Calculated properties

Ca3Au2In [Cmmm] was studied in DFT (r2SCAN), where its magnetic moment equals 0.0 μB/atom.

Within DFT (r2SCAN), ordered Cs0.5Li1.5CdTe2 [I-4m2] is found to have a magnetic moment of 0.0 μB/atom.

Ca(N3)2 [Fd-3m] was studied in DFT (r2SCAN), where its magnetic moment equals 0.0 μB/atom.

GeO2 [C2/m] was studied in hybrid DFT (HSE06), where its magnetic moment equals 0.0 μB/atom.

FeGaN2 [I-42d] was studied in DFT (r2SCAN), where its magnetic moment equals 0.0 μB/atom.

NaBe2NF2 [P-3m1] was studied in r²SCAN+rVV10, where its magnetic moment equals 0.0 μB/atom.

Cs6TlTe2 [Immm] was studied in DFT (PBE), where its magnetic moment equals 0.0 μB/atom.

Sr2PdWO6 [Fm-3m] was studied in DFT (r2SCAN), where its magnetic moment equals 0.0 μB/atom.

Within DFT (r2SCAN), α-Ti2Be17 is found to have a magnetic moment of 0.0 μB/atom.

tetragonal BaTiO3 [P4mm] was studied in DFT (PBE), where its magnetic moment equals 0.0 μB/atom.

RbKTbNbO5 [P4/nmm] was studied in DFT (r2SCAN) (remark: 4f moments left out), where its magnetic moment equals 0.0 μB/atom.

Within DFT (PBE), CrZrOF5 [Cmcm] is found to have a magnetic moment of 0.0 μB/atom.

Within DFT (r2SCAN), Re4CoB [I422] is found to have a magnetic moment of 0.0 μB/atom.

Within DFT (PBE), HgPtF6 [R-3] is found to have a magnetic moment of 0.0 μB/atom.

Be3CrN4 [Pmn2_1] was studied in DFT (r2SCAN), where its magnetic moment equals 0.0 μB/atom.

Lu2O3 [R-3c] was studied in DFT (r2SCAN), where its magnetic moment equals 0.0 μB/atom.